First-principles data

Compound	Functional	Theoretical energy gap [eV]	experimental value
GaN	DD-r²SCANH with spin-orbit coupling	3.73	band gap 3.39 eV (2H, direct)